- ordered Mg0.75Hg0.25S (Pmn21), (110)-oriented surface, outermost layer HgS, subsurface MgS: r²SCAN surface energy σ 0.5 J/m^2
- MgO, Al_Mg–B_Mg complex: HSE06 (remark: Al_Mg–B_Mg can rearrange into a lower defect; shallow levels aren't counted) most positive stable charge state 2 e
- wurtzite ZnO (P63mc), F on O's site next to N on O's site: HSE06 (remark: F_O–N_O(+5) has rearranged away from the named sites; F_O–N_O(+5) may not be converged; shallow levels aren't counted) most positive stable charge state 5 e
- ScYO3 (P63cm), N_O defect, 4b site (1/3, 2/3, 0.25): r²SCAN with HSE06 band edges zero-phonon line for electron capture in charge state 0 2.83 eV, lattice relaxation energy for electron capture by the 0 charge state 1.27 eV, avg. phonon energy (e⁻ capture at q = 0) 55 meV, lower bound to the Huang-Rhys S factor for electron capture at a centre in charge state 0 23.0, classical barrier for electron capture by multiphonon emission at a center of charge 0 0.47 eV, peak emission energy E_em for electron capture at charge 0 (if radiative) 1.55 eV